Simulation summary

Calculations on C49 titanium disilicide (Cmcm) (r2SCAN cell and atomic positions, with b > c > a) with HSE06 yield an a-axis ρ₀λ figure of merit in the constant-mean-free-path approximation of 19.5 ×10⁻¹⁶ Ω m², a (ρ₀λ)_b, constant mean free path of 44.2 ×10⁻¹⁶ Ω m², a ρλ along the c axis at constant λ of 18.4 ×10⁻¹⁶ Ω m² and a resistivity times electron mean free path (same λ for all states, from the directional mean of the conductivity) of 23.4 ×10⁻¹⁶ Ω m². With PBEsol, we obtain for YPdZn (Pnma) (r2SCAN structure, axes b < a < c) an a-axis ρ₀λ figure of merit in the constant-mean-free-path approximation of 15.8 ×10⁻¹⁶ Ω m², a (ρ₀λ)_b, constant mean free path of 10.2 ×10⁻¹⁶ Ω m², a ρλ along the c axis at constant λ of 33.1 ×10⁻¹⁶ Ω m² and a resistivity times electron mean free path (same λ for all states, from the directional mean of the conductivity) of 15.7 ×10⁻¹⁶ Ω m². With HSE06, we obtain for Ca$_{2}$Ir$_{2}$Si (C2/c) (r²SCAN geometry, b < c < a setting) a resistivity times electron mean free path (same λ for all states, from the directional mean of the conductivity) of 43.6 ×10⁻¹⁶ Ω m². With r2SCAN, we obtain for GaPt$_{3}$ (I4/mcm) (structure optimized with r2SCAN) (remark: the lattice has imaginary phonons at 295 K in one or more functionals) an a-axis ρ₀λ figure of merit in the constant-mean-free-path approximation of 12.2 ×10⁻¹⁶ Ω m², a ρλ along the c axis at constant λ of 15.3 ×10⁻¹⁶ Ω m² and a resistivity times electron mean free path (same λ for all states, from the directional mean of the conductivity) of 13.1 ×10⁻¹⁶ Ω m². Calculations on Lu$_{5}$Si$_{3}$ (P6$_{3}$/mcm) (structure optimized with r2SCAN) with HSE06 yield an a-axis ρ₀λ figure of merit in the constant-mean-free-path approximation of 40.2 ×10⁻¹⁶ Ω m², a ρλ along the c axis at constant λ of 30.2 ×10⁻¹⁶ Ω m² and a resistivity times electron mean free path (same λ for all states, from the directional mean of the conductivity) of 36.2 ×10⁻¹⁶ Ω m². With HSE06, we obtain for fcc silver (structure optimized with r2SCAN) a ρλ at constant λ of 8.54 ×10⁻¹⁶ Ω m². With LAK, we obtain for Li$_{5}$NaSn$_{4}$ (R3m) (structure optimized with r2SCAN) an a-axis ρ₀λ figure of merit in the constant-mean-free-path approximation of 34.4 ×10⁻¹⁶ Ω m², a ρλ along the c axis at constant λ of 37.5 ×10⁻¹⁶ Ω m² and a resistivity times electron mean free path (same λ for all states, from the directional mean of the conductivity) of 35.4 ×10⁻¹⁶ Ω m². Calculations on Sn$_{2}$Y (Cmcm) (crystal structure from r2SCAN, cell edges c, a, b in order of increasing length) with r2SCAN yield an a-axis ρ₀λ figure of merit in the constant-mean-free-path approximation of 17.6 ×10⁻¹⁶ Ω m², a (ρ₀λ)_b, constant mean free path of 21.3 ×10⁻¹⁶ Ω m², a ρλ along the c axis at constant λ of 12.3 ×10⁻¹⁶ Ω m² and a resistivity times electron mean free path (same λ for all states, from the directional mean of the conductivity) of 16.2 ×10⁻¹⁶ Ω m².